optB88-vdW predicts that Ag at the Pb position (site 1 of 3) in lead germanide PbGe in P3m1 (1 in every 12 substituted) has a density of states within about 0.4 eV of the Fermi energy of 0.401 states/eV per atom.

GGA-PBE predicts that MAX-phase Ti₂AlN has a density of states within about 0.4 eV of the Fermi energy of 0.446 states/eV per atom.

LAK gives the titanium vanadium molybdenum nitride Ti₄V₃MoN₄ in Pmm2 a density of states within about 0.4 eV of the Fermi energy of 0.602 states/eV per atom.

GGA-PBEsol predicts that a neutral Zr vacancy defect in B1 ZrN (32-atom simulation cell) has a density of states within about 0.4 eV of the Fermi energy of 0.319 states/eV per atom.